Q: What does r2SCAN give for Ag4SbTe in P4/mmm?
A: The Te 5s orbital occupancy per atom is 1.8, the occupied Te 5s band centre relative to EF is -11.68 eV, the Te 5p orbital occupancy per atom is 4.8 and the occupied Te 5p band centre relative to EF is -3.11 eV.

Q: What does r2SCAN give for TlGeRuO6 in P312?
A: The Ge 4p orbital occupancy per atom is 0.9, the Ge 4p-band center vs. VBM (occupied states) is -5.07 eV, the Ru 4d orbital occupancy per atom is 5.5, the Ru 4d-band center vs. VBM (occupied states) is -4.04 eV, the O 2p orbital occupancy per atom is 4.9 and the O 2p-band center vs. VBM (occupied states) is -3.23 eV.

Task: estimate the r2SCAN result for Li5MnH8 in Cmmm.
Answer: Mn 3d orbital occupancy per atom 5.8, Mn 3d-band center vs. VBM (occupied states) -2.55 eV, H 1s orbital occupancy per atom 1.4 and H 1s-band center vs. VBM (occupied states) -3.73 eV

Task: estimate the r2SCAN+rVV10 result for monoclinic Ba6BiSb2As in P21/c, monoclinic.
Answer: Sb 5s orbital occupancy per atom 1.8, Sb 5s-band center vs. VBM (occupied states) -7.54 eV, Sb 5p orbital occupancy per atom 4.9, Sb 5p-band center vs. VBM (occupied states) -0.71 eV, As 4s orbital occupancy per atom 1.8 and As 4s-band center vs. VBM (occupied states) -8.75 eV

Q: What does r2SCAN+rVV10 give for triclinic C12H12AgCuN3O7 in P-1, triclinic?
A: The O 2p orbital occupancy per atom is 4.6, the O 2p-band center vs. VBM (occupied states) is -4.19 eV, the N 2p orbital occupancy per atom is 3.0, the N 2p-band center vs. VBM (occupied states) is -5.33 eV, the H 1s orbital occupancy per atom is 0.6 and the H 1s-band center vs. VBM (occupied states) is -5.19 eV.

Q: What does r2SCAN+U give for SrMnPuO6 in P-31c?
A: The O 2p orbital occupancy per atom is 4.7 and the O 2p-band center vs. VBM (occupied states) is -2.70 eV.

Task: estimate the r2SCAN+rVV10 result for trigonal La3PS2 in P-3m1, trigonal.
Answer: La 5d orbital occupancy per atom 2.0, La 4f orbital occupancy per atom 0.2, occupied La 4f band centre relative to EF -2.46 eV, P 3p orbital occupancy per atom 3.8, occupied P 3p band centre relative to EF -2.58 eV and S 3p orbital occupancy per atom 4.5

Q: What does r2SCAN give for orthorhombic LaAuGa3 in Cmcm, orthorhombic?
A: The La 5d orbital occupancy per atom is 2.1, the occupied La 5d band centre relative to EF is -2.52 eV, the La 4f orbital occupancy per atom is 0.2, the occupied La 4f band centre relative to EF is -1.72 eV, the Au 5d orbital occupancy per atom is 9.5 and the occupied Au 5d band centre relative to EF is -5.46 eV.